Computed values

1. BaSn₂S₄ (barium tin sulfide) in Pnma: r2SCAN+rVV10 calculated least direct gap with spin-orbit coupling 1.64 eV
2. intermetallic YScPt₆ in P4/mmm: r²SCAN nearest neighbours (Pt–Pt) 2.80 Å, nearest neighbours (Sc–Pt) 2.80 Å, nearest neighbours (Y–Pt) 2.86 Å
3. intermetallic Sr₃Pd₂Al₉ in Immm: r²SCAN formation energy -0.4 eV/atom
4. K₂LiCrBr₆ (potassium lithium chromium bromide) in P-3m1: r2SCAN+U+rVV10 magnetic moment 0.0 μB/atom
5. GdVF₆ (gadolinium vanadium fluoride) in Fm-3m: r2SCAN+U site moments (Gd) 6.84 μB, site moments (V) -1.54 μB
6. H₆O₆PtRb₂ in R-3: r2SCAN shifted to the HSE06 gap refractive index at long wavelengths 1.74, electronic permittivity 3.02, refractive index at 589 nm 1.77, birefringence at long wavelengths 0.036, birefringence at 589 nm 0.040, Abbe number 39
7. Ag₃SnTe₂ (silver tin telluride) in C2/m: r2SCAN+rVV10 plasma frequency 1.33 eV, rms Fermi velocity 5.20 ×10⁵ m/s, resistivity times mean free path 153 ×10⁻¹⁶ Ω m², lowest plasma frequency 1.20 eV, highest plasma frequency 1.40 eV, resistivity times mean free path along best axis 126 ×10⁻¹⁶ Ω m²
8. FMn₄O₇ in Pc: r2SCAN+U magnetisation 1.31 T, spin polarisation at Fermi level 100 %
9. C₁₅H₁₆O₂ in P2₁: r2SCAN+rVV10 distance to the next valence band 0.00 eV
10. UNi₂As₂ (uranium nickel arsenide) in P4/nmm: r²SCAN sizes of spin moments (with spin-orbit coupling, U) 2.23 μB
11. Ca2Ni2Sn3 in C2/m: r²SCAN states at the Fermi level 0.46 per eV per atom
12. intermetallic Zr₃Ag₂Zn in P4/mmm: r²SCAN interband ε2 (0.5 eV) 59, interband ε2 (0.75 eV) 55, interband ε2 (1 eV) 42, interband ε2 (1.25 eV) 31, interband ε2 (1.5 eV) 24, interband ε2 (2 eV) 17
13. NiScGaO₄ (nickel scandium gallium oxide) in Imma: r2SCAN+U shear modulus 84.5 GPa, Young's modulus 221 GPa, Poisson ratio 0.31, density 5.20 g/cm³, hydrostatic bulk modulus 194 GPa, universal anisotropy index 0.17
14. KLiNpBr₅ (potassium lithium neptunium bromide) in C2/c: r2SCAN+U nearest neighbours (Li–Br) 2.52 Å, nearest neighbours (Np–Br) 2.90 Å, nearest neighbours (K–Br) 3.28 Å
15. GeO₆SbTl in P-31c: HSE06 calculated band gap 2.2 eV
16. RbTaI₆ (rubidium tantalum iodide) in F-43m: r2SCAN+rVV10 energy above hull 43 meV/atom, cohesive energy 3.03 eV/atom, density 4.73 g/cm³, formation energy with spin-orbit coupling -0.783 eV/atom